a-InGaO (In:Ga = 1:1), O atom (bonded to 2 In and 1 Ga; 3.52 Å from the defect) at interstitial H (charge -1; as a hydroxyl; nearest metals Ga at 2.6 Å, In at 2.7 Å, In at 2.9 Å, In at 2.9 Å and Ga at 2.9 Å) / r²SCAN (remark: such values missed their lab check; a learned potential made the glass; metals trap two of the electrons, and in HSE06 such forms are almost never as stable as charge +1) / quadrupole coupling C_Q of ¹⁷O 5.16 MHz / field-gradient asymmetry η 0.47
a-InGaO (In:Ga = 2:1), O atom (bonded to 3 In and 1 Ga at 1.90 to 2.56 Å), defect-free quenched configuration #3 / HSE06 on r²SCAN geometries (remark: such values missed their lab check; a learned potential made the glass) / quadrupole coupling C_Q of ¹⁷O 3.19 MHz
a-InGaO (In:Ga = 1:5), O atom (bonded to 3 Ga; 3.05 Å from the defect) at interstitial H (charge -1; as a hydroxyl; nearest metals Ga at 2.3 Å, Ga at 2.5 Å, Ga at 2.6 Å, Ga at 2.7 Å and Ga at 2.7 Å) / HSE06 on r²SCAN geometries (remark: such values missed their lab check; a learned potential made the glass; metals trap two of the electrons, and in HSE06 such forms are almost never as stable as charge +1; includes a lasting rearrangement of the glass) / quadrupole coupling C_Q of ¹⁷O 6.31 MHz
a-InZnO (In:Zn = 1:5), O atom (bonded to 1 In and 3 Zn; 3.25 Å from the defect) at interstitial H (charge +1; as a hydroxyl; nearest metals In at 2.5 Å, Zn at 2.5 Å, Zn at 2.6 Å, Zn at 2.8 Å and Zn at 2.8 Å) / LAK on r²SCAN geometries (remark: such values missed their lab check; a learned potential made the glass; includes a lasting rearrangement of the glass) / quadrupole coupling C_Q of ¹⁷O -3.21 MHz
a-In–Ga–Zn–O with cation ratio In:Ga:Zn = 1:3:2, O atom (bonded to 1 In, 1 Ga and 1 Zn; to 1 In, 2 Ga and 1 Zn without the defect; 3.93 Å from the defect) at interstitial H (charge +1; as a hydroxyl; nearest metals Ga at 2.4 Å, Zn at 2.6 Å, Ga at 2.7 Å, Ga at 2.9 Å and Zn at 3.0 Å) / HSE06 on r²SCAN geometries (remark: such values missed their lab check; a learned potential made the glass) / quadrupole coupling C_Q of ¹⁷O 3.11 MHz
amorphous In-Zn oxide (In:Zn = 1:2), O atom (bonded to 1 In and 3 Zn at 1.94 to 2.17 Å), defect-free, quenched sample 4 / HSE06 on r²SCAN geometries (remark: such values missed their lab check; a learned potential made the glass) / quadrupole coupling C_Q of ¹⁷O 3.00 MHz
a-InGaZnO4 at a low density of 5.53 g/cm³, O atom (bonded to 1 In and 2 Ga; 2.84 Å from the defect) at interstitial H (charge +1; as a hydroxyl; nearest metals In at 2.7 Å, In at 2.8 Å, In at 3.0 Å, Ga at 3.2 Å and Ga at 3.3 Å) / HSE06 on r²SCAN geometries (remark: such values missed their lab check; a learned potential made the glass; includes a lasting rearrangement of the glass) / quadrupole coupling C_Q of ¹⁷O 5.43 MHz
glassy Ga2O3, O atom (bonded to 3 Ga; 2.69 Å from the defect) at an O vacancy holding one H (charge +1; as H on metal; the missing O was bonded to 3 Ga; nearest metals Ga at 1.6 Å, Ga at 2.8 Å, Ga at 3.0 Å, Ga at 3.1 Å and Ga at 3.3 Å) / HSE06 on r²SCAN geometries (remark: such values missed their lab check; a learned potential made the glass) / quadrupole coupling C_Q of ¹⁷O 5.79 MHz
amorphous In-Zn oxide (In:Zn = 5:1), O atom (bonded to 3 In; 3.23 Å from the defect) at an O vacancy holding two H (charge 0; as two H on metals; the missing O was bonded to 3 In; nearest metals In at 1.8 Å, In at 2.2 Å, In at 2.3 Å, In at 3.1 Å and In at 3.3 Å) / r²SCAN (remark: such values missed their lab check; a learned potential made the glass; includes a lasting rearrangement of the glass) / quadrupole coupling C_Q of ¹⁷O 3.09 MHz / field-gradient asymmetry η 0.77
a-GaZnO (Ga:Zn = 5:1), O atom (neighbours Ga at 1.77 Å (which has 4 O), Ga at 1.78 Å (4 O); 2.84 Å from the defect) at an O vacancy (charge +2; the missing O was bonded to 3 Ga; nearest metals Ga at 2.2 Å, Ga at 2.4 Å, Ga at 2.5 Å, Ga at 2.5 Å and Ga at 2.8 Å) / LAK on r²SCAN geometries (remark: such values missed their lab check; a learned potential made the glass; includes a lasting rearrangement of the glass; the sign means little, as η is near 1) / quadrupole coupling C_Q of ¹⁷O 4.29 MHz / field-gradient asymmetry η 0.95
a-InZnO (In:Zn = 2:1), O atom (bonded to 4 In; to 3 In without the defect; 2.64 Å from the defect) at an O vacancy (charge +2; the missing O was bonded to 3 In; nearest metals In at 2.3 Å, In at 2.3 Å, In at 2.4 Å, Zn at 3.1 Å and In at 3.6 Å) / LAK on r²SCAN geometries (remark: such values missed their lab check; a learned potential made the glass) / quadrupole coupling C_Q of ¹⁷O 2.90 MHz
amorphous Ga-Zn oxide (Ga:Zn = 1:2), O atom (bonded to 2 Ga and 1 Zn at 1.83 to 1.88 Å), defect-free, quenched sample 5 / r²SCAN (remark: such values missed their lab check; a learned potential made the glass) / quadrupole coupling C_Q of ¹⁷O 5.79 MHz / field-gradient asymmetry η 0.54